Calculated properties

BaCuSF (P4/nmm), (100) surface, 8.1 Å film
functional: HSE06
conduction band minimum below the vacuum level: 1.46 eV

Cr1 O6 Os1 Tl1 (No. 149), (11-20) face, thickness t = 5.1 Å
functional: PBEsol
conduction band minimum below the vacuum level: 4.98 eV

Pt1 S6 Sn1 V1 (No. 8), freestanding sheet, number of layers: 1
functional: rVV10
remark: doubtful
conduction band minimum below the vacuum level: 5.79 eV

Rb2AuCuTe2, (100) film, about 8 Å thick (on the ordered crystal's own axes)
functional: PBEsol+SOC
conduction band minimum below the vacuum level: 2.28 eV

Bi1 La2 N1 (No. 129), (100) face, thickness t = 7.2 Å
functional: BEEF-vdW
conduction band minimum below the vacuum level: 3.13 eV

Ca2 Fe1 N2 (No. 12), (001) face, thickness t = 11.2 Å
functional: r2SCAN
remark: not the ground state
conduction band minimum below the vacuum level: 1.35 eV

S2 Sb1, Te_S (next to 1 Sb) in a sheet, substitution level 1/20
functional: r2SCAN+D4
remark: doubtful
conduction band minimum below the vacuum level: 3.44 eV

Sc2 Se3 (No. 166), freestanding sheet, number of layers: 1
functional: TASK
conduction band minimum below the vacuum level: 4.50 eV

Mo1 S2 Se2 W1 (No. 12), freestanding sheet, number of layers: 1
functional: r2SCAN
remark: doubtful
conduction band minimum below the vacuum level: 3.55 eV

Pt3 S3 Se7 V2, freestanding sheet
functional: r2SCAN
remark: doubtful
conduction band minimum below the vacuum level: 5.12 eV

Cr1 S3 Sb1 (No. 62), (001) face, thickness t = 12.5 Å
functional: r2SCAN+rVV10
conduction band minimum below the vacuum level: 4.41 eV

BaSnO3 (C2/c), (010) surface, 10.4 Å film
functional: r2SCAN
conduction band minimum below the vacuum level: 2.27 eV
experiment: BaSnO3 (Pm-3m): electron affinity = 3.91 eV